Within the study of doping limits (r2SCAN+rVV10, against HSE06's band edges), tetragonal Cu3 Ga3 Hg2 Te8 [#81] is found to have a n-type doping limit below the conduction-band bottom of 0.412 eV and a p-type doping limit above the valence-band top of -0.13 eV.
orthorhombic N3 Na1 Si2 [#36] was studied in r2SCAN meta-GGA, where its density equals 3.19 g/cm³, its energy above competing phases equals -133 meV/atom and its cohesive energy equals 5.34 eV/atom.
Within HSE06 hybrid DFT, orthorhombic Al2 In1 P3 [#44] is found to have a calculated band gap of 2.21 eV.
Within band alignment in G0W0 (on r2SCAN's bands), the cubic Na3 Sb1 Se3(100) surface [#198] (remark: about 0.6 eV less on a face of like energy) is found to have a margin for making hydrogen at pH 7 by G0W0 of 1.49 eV.
monoclinic Fe1 Ge1 Mn4 [#8] was studied in r2SCAN meta-GGA, where its volume equals 13.3 Å³/atom.
triclinic Ge1 Ni16 O48 Si15 [#1] was studied in r2SCAN+U, where its volume equals 10.8 Å³/atom.
Within r2SCAN meta-GGA, Ti9O2N4 [C2/m] is found to have a net magnetic moment of 0.00 μB/atom.
Ga2SnBr6 [R3] was studied in r2SCAN+rVV10, where its formation energy equals -0.83 eV/atom.
Within r2SCAN+rVV10, cubic perovskite SrNbO3 [Pm-3m] is found to have an energy above competing phases of 5 meV/atom and a states at Fermi level of 0.24 per eV per atom.
Sc7TaW12O48 [P1] was studied in r2SCAN meta-GGA, where its bulk modulus equals 38 GPa.
monoclinic Ge1 In2 N4 Zn1 [#7] was studied in HSE06 hybrid DFT, where its calculated least direct gap equals 1.63 eV.
Within r2SCAN meta-GGA, orthorhombic Co1 Cr1 Si1 [#62] is found to have a bulk modulus of 169 GPa.
CuAu-ordered InGaP2 [P-4m2] was studied in r2SCAN+rVV10, where its elongation of the equilibrium shape equals 1.01, its flatness of the equilibrium shape equals 1, its share of the equilibrium shape on its main form of face equals 63 %, its mean surface energy of the equilibrium shape equals 0.925 J/m², its formation energy of a 5 nm particle equals -0.236 eV per atom and its sphericity of the equilibrium shape equals 0.93.
CoCd4In7Sn4As16 [I-4] was studied in r2SCAN+rVV10, where its bulk modulus equals 59 GPa.
Within r2SCAN+U, orthorhombic Ga1 Na1 O4 Ti1 [#59] is found to have a shear modulus of 37 GPa and a Young's modulus of 97 GPa.
Within r2SCAN+rVV10, the (102) surface of Bi2In4Se9 [P21/m] is found to have a surface energy of 0.42 J/m2.